Simulation summary

r2SCAN run on Al₄NP₂As [Pmm2] (remark: doubtful) finished: hole mass (harmonic mean over directions) = 0.395 m_e
r2SCAN run on Au2CaSiS4 [Pmn21] (remark: doubtful) finished: hole mass (harmonic mean over directions) = 0.881 m_e
r2SCAN run on NaCdPTe₄ [I4̄] finished: hole mass (harmonic mean over directions) = 1.018 m_e
r2SCAN run on Li₄Ag₃AuS₄ [C2/m] finished: hole mass (harmonic mean over directions) = 0.486 m_e, highest zone-centre vibration of the computed cell = 413.6 cm⁻¹, energy of mixing from LiAgS and LiAuS in the Cmme structure = -5.019 meV/atom
PBEsol run on Ca₄NPTe [Cmcm] finished: hole mass (harmonic mean over directions) = 0.301 m_e, shear modulus (Hill average) = 36.16 GPa, Young's modulus (Hill average) = 89.31 GPa, Poisson's ratio (Hill average) = 0.235, longitudinal speed of sound in a polycrystal = 5.568 km/s
optB88-vdW run on Na₂GeMoN₄ [I4̄] finished: hole mass (harmonic mean over directions) = 1.886 m_e
AM05 run on RbKNaTiOF₅ [Imm2] finished: hole mass (harmonic mean over directions) = 4.149 m_e
r2SCAN+D3(BJ)-ATM run on Lu₃O₄Br [P4/mmm] finished: hole mass (harmonic mean over directions) = 1.179 m_e